{"formula": "K₂Li₂SnTe₄", "sg": "Fmm2", "case": "+3.6% biaxial strain in the (001) plane, other dimensions held", "xc": "DFT (r2SCAN)", "minimum optical phonon frequency ω_min at the Γ point (imaginary modes negative) [cm-1]": 44.39, "average electronic part of the relative permittivity": 5.423, "orientationally averaged refractive index in the long-wavelength limit": 2.329}